DFT results

HSE06 (VASP, unrelaxed, k points: 2) run on B substituting for Si in plane 2 (site 1, 4 Si neighbors) at the a-Ti0.50Si0.50/Si interface, sample 23 finished: segregation energy from the bulk = -0.71 eV, shift of the electron barrier = 0.370 eV
r2SCAN (our DFT code, unrelaxed) run on As impurity occupying Si site 7 in layer 2 of an amorphous Ti0.50Si0.50 contact to Si (2 Ti and 4 Si neighbors, wide sample 1) finished: segregation energy from the bulk = -0.41 eV, shift of the electron barrier = -0.083 eV
HSE06+SOC run on P-doped a-Ti0.33(Si,Ge)0.67/Si0.5Ge0.5 junction (dopant in place of Ge at film site 1, adjacent to 1 Ti and 4 Ge, sample 2) finished: segregation energy from the bulk = -1.07 eV, shift of the electron barrier = -0.134 eV